amorphous oxide of In and Ga in the atomic ratio 1:2, In atom (bonded to 5 O at 2.09 to 2.20 Å), quenched structure 7, no defects
functional: HSE06 on r2SCAN geometries
remark: such values missed their lab check, which had only other elements; a learned potential made the glass
¹¹⁵In NQCC (C_Q): -59 MHz

amorphous InGaZnO_x (In/Ga/Zn molar ratio 5/1/3), In atom (bonded to 5 O; 3.43 Å from the defect) at an O vacancy holding two H (charge 0; as two H on metals; the missing O was bonded to 2 In and 2 Zn; nearest metals In at 2.1 Å, Zn at 2.3 Å, In at 2.4 Å, Zn at 2.6 Å and Zn at 3.7 Å)
functional: HSE06 on r2SCAN geometries
remark: such values missed their lab check, which had only other elements; a learned potential made the glass; the sign means little, as η is near 1
¹¹⁵In NQCC (C_Q): -188 MHz

amorphous In-Zn oxide (In:Zn = 1:1), In atom (bonded to 6 O; 3.69 Å from the defect) at interstitial H (charge -1; as a hydroxyl; nearest metals In at 2.6 Å, In at 2.7 Å, In at 3.2 Å, In at 3.2 Å and In at 3.4 Å)
functional: HSE06 on r2SCAN geometries
remark: such values missed their lab check, which had only other elements; a learned potential made the glass; it may ionize in a larger cell; metals trap two of the electrons, and in HSE06 such forms are almost never as stable as charge +1
¹¹⁵In NQCC (C_Q): -213 MHz

amorphous In-Zn oxide (In:Zn = 2:1), In atom (bonded to 4 O at 2.04 to 2.09 Å), defect-free, quenched sample 7
functional: r²SCAN
remark: such values missed their lab check, which had only other elements; a learned potential made the glass
¹¹⁵In NQCC (C_Q): 117 MHz
electric-field-gradient (EFG) asymmetry η: 0.64

amorphous InGaZnO_x (In/Ga/Zn molar ratio 1/1/2), In atom (with a share of the trapped electrons; neighbours O at 2.11, 2.12 and 2.39 Å; nearest metal Zn at 2.68 Å; 1.38 Å from the defect) at an O vacancy with one H 4.8 Å away (charge -1; as H on metal; the missing O was bonded to 1 In and 2 Zn; the metals nearest to the vacant site are In at 1.4 Å, Zn at 2.0 Å, Zn at 2.5 Å, Zn at 3.1 Å and Zn at 3.3 Å)
functional: r²SCAN
remark: such values missed their lab check, which had only other elements; a learned potential made the glass; metals trap two of the electrons, and in HSE06 such forms are almost never as stable as charge +1; the sign means little, as η is near 1
¹¹⁵In NQCC (C_Q): 383 MHz
electric-field-gradient (EFG) asymmetry η: 0.96

amorphous InGaZnO_x (In/Ga/Zn molar ratio 10/1/1), In atom (bonded to 5 O at 2.06 to 2.30 Å), quenched structure 6, no defects
functional: HSE06 on r2SCAN geometries
remark: such values missed their lab check, which had only other elements; a learned potential made the glass
¹¹⁵In NQCC (C_Q): -202 MHz

amorphous InGaZnO_x (In/Ga/Zn molar ratio 2/1/3), In atom (bonded to 5 O at 2.05 to 2.49 Å), quenched structure 3, no defects
functional: HSE06 on r2SCAN geometries
remark: such values missed their lab check, which had only other elements; a learned potential made the glass
¹¹⁵In NQCC (C_Q): -187 MHz

amorphous oxide of In and Ga in the atomic ratio 2:1, In atom (bonded to 6 O at 2.07 to 2.24 Å), quenched structure 4, no defects
functional: HSE06 on r2SCAN geometries
remark: such values missed their lab check, which had only other elements; a learned potential made the glass
¹¹⁵In NQCC (C_Q): 224 MHz

amorphous InGaZnO_x (In/Ga/Zn molar ratio 2/1/1), In atom (bonded to 6 O; to 5 O without the defect; 3.45 Å from the defect) at interstitial H (charge +1; as a hydroxyl; nearest metals Zn at 2.6 Å, In at 2.7 Å, In at 3.0 Å, In at 3.0 Å and In at 3.0 Å)
functional: LAK on r2SCAN geometries
remark: such values missed their lab check, which had only other elements; a learned potential made the glass; includes a lasting rearrangement of the glass
¹¹⁵In NQCC (C_Q): 191 MHz

amorphous InGaZnO_x (In/Ga/Zn molar ratio 1/4/1), In atom (bonded to 5 O at 2.05 to 2.19 Å), quenched structure 7, no defects
functional: HSE06 on r2SCAN geometries
remark: such values missed their lab check, which had only other elements; a learned potential made the glass
¹¹⁵In NQCC (C_Q): -145 MHz

amorphous InGaZnO_x (In/Ga/Zn molar ratio 2/1/2), In atom (bonded to 6 O at 2.14 to 2.20 Å), quenched structure 5, no defects
functional: HSE06 on r2SCAN geometries
remark: such values missed their lab check, which had only other elements; a learned potential made the glass
¹¹⁵In NQCC (C_Q): 30 MHz

amorphous In2O3, In atom (bonded to 6 O; 3.96 Å from the defect) at interstitial H (charge +1; as a hydroxyl; nearest metals In at 2.6 Å, In at 2.6 Å, In at 2.6 Å, In at 2.7 Å and In at 2.8 Å)
functional: r²SCAN
remark: such values missed their lab check, which had only other elements; a learned potential made the glass
¹¹⁵In NQCC (C_Q): 180 MHz
electric-field-gradient (EFG) asymmetry η: 0.25

amorphous oxide of In and Zn in the atomic ratio 5:1, In atom (bonded to 6 O; 3.99 Å from the defect) at an O vacancy holding one H (charge -1; as H on metal; the missing O was bonded to 3 In; nearest metals In at 1.9 Å, In at 2.0 Å, In at 3.4 Å, In at 3.5 Å and Zn at 3.5 Å)
functional: r²SCAN
remark: such values missed their lab check, which had only other elements; a learned potential made the glass; it may ionize in a larger cell; metals trap two of the electrons, and in HSE06 such forms are almost never as stable as charge +1
¹¹⁵In NQCC (C_Q): 193 MHz
electric-field-gradient (EFG) asymmetry η: 0.65

amorphous oxide of In and Ga in the atomic ratio 3:1, In atom (bonded to 6 O; 3.54 Å from the defect) at an O vacancy holding one H (charge +1; as H on metal; the missing O was bonded to 3 In and 1 Ga; nearest metals Ga at 2.0 Å, In at 2.1 Å, In at 2.2 Å, In at 2.4 Å and In at 3.6 Å)
functional: LAK on r2SCAN geometries
remark: such values missed their lab check, which had only other elements; a learned potential made the glass; the sign means little, as η is near 1
¹¹⁵In NQCC (C_Q): 210 MHz

amorphous InGaZnO_x (In/Ga/Zn molar ratio 3/2/1), In atom (bonded to 5 O at 2.06 to 2.20 Å) (the higher in coupling of 2 such), quenched structure 8, no defects
functional: r²SCAN
remark: such values missed their lab check, which had only other elements; a learned potential made the glass
¹¹⁵In NQCC (C_Q): 282 MHz
electric-field-gradient (EFG) asymmetry η: 0.51

amorphous In-Ga-Zn oxide (In:Ga:Zn = 4:1:1), In atom (bonded to 6 O; 2.98 Å from the defect) at interstitial H (charge +1; as a hydroxyl; nearest metals In at 2.5 Å, In at 2.5 Å, In at 2.8 Å, In at 3.0 Å and In at 3.3 Å)
functional: r²SCAN
remark: such values missed their lab check, which had only other elements; a learned potential made the glass
¹¹⁵In NQCC (C_Q): 127 MHz
electric-field-gradient (EFG) asymmetry η: 0.48